DFT results

SnGe₂N₄ in R3m
functional: rev-vdW-DF2
electron effective mass m*: 0.12 m_0

Si4GeSn3 in R3m, -0.8% biaxial strain in the (0001) plane
functional: PBE
average volume per atom: 26.2 Å³ per atom

AsMnO₃ in I4mm, keeping the SbMnO₃ lattice
functional: PBE
calculated electronic band gap: 0.00 eV

Fe₂Mn₃LiO₈ in R3m, at 3 GPa
functional: PBE
N(E) within ~0.4 eV of EF: 0.505 states/eV per atom
spin polarisation of the electronic states near the Fermi level: -95.20 %
maximum local spin moment: 3.513 μ_B

AuHfGe in P6̄2m, at 2 GPa
functional: PBEsol
cell length a: 6.776 Å
unit-cell edge length c: 3.952 Å
calculated density: 14.20 g/cm³
mean nearest-neighbor separation: 2.624 Å
average nearest-neighbor distance at the 12-coordinate Au site: 2.919 Å

BiCd₂ in P6/mmm
functional: PBE
calculated density: 8.898 g/cm³
mean nearest-neighbor separation: 3.093 Å
cell length a: 5.053 Å
unit-cell edge length c: 3.661 Å
average nearest-neighbor distance at the 11-coordinate Cd site: 3.340 Å

Cu₃Ru₃Sc₂C₂ in P4̄m2
functional: revPBE
ΔEf: -0.08 eV per atom

Mo2Ta2S7Se in P3m1
functional: PBE
N(E) within ~0.4 eV of EF: 0.331 states/eV per atom

Sn₂Ba₃As₄ in P2₁/c, under uniaxial strain of +2.4% in the [001] direction
functional: PET-MAD-S 1.6+D3(BJ) (machine-learned potential)
strain-induced change in total energy: 2.856 meV per atom
uniaxial stress (+ tensile, − compressive): 1.211 GPa

ordered HgSe₀.₅Te₀.₅ in Pmmm
functional: PET-OMat-S (machine-learned potential)
average volume per atom: 26.9 Å³ per atom

Li4Cl3Br in R-3m, at 2 GPa
functional: PBEsol
calculated direct gap Eg,dir: 5.101 eV

CoNi3Ag2Sn2 in Pm
functional: PBE
N(E) within ~0.2 eV of EF: 0.793 states/eV per atom
spin polarisation of the electronic states near the Fermi level: -35.85 %
maximum local spin moment: 1.383 μ_B